Computed values

Formula  Theory  Remark  Result
grain boundary diffusion of Cu along the Σ7 (321)[-111] symmetric tilt boundary in fcc Al  r²SCAN  this method missed its lab check  ΔE_sub of Cu relative to the most stable Cu state there 0.00 eV; energy of the Cu–vacancy complex on Al sites above the most stable Cu configuration there 0.31 eV; relative energy of the Cu interstitial or interstitialcy, referenced to the most stable Cu state there 0.12 eV
Cu diffusion along the (11-23)[1-100] symmetric tilt grain boundary in hcp Ru  r²SCAN  this method missed its lab check  ΔE_sub of Cu relative to the most stable Cu state there 0.00 eV; energy of the Cu–vacancy complex on Ru sites above the most stable Cu configuration there 1.57 eV; relative energy of the Cu interstitial or interstitialcy, referenced to the most stable Cu state there 1.36 eV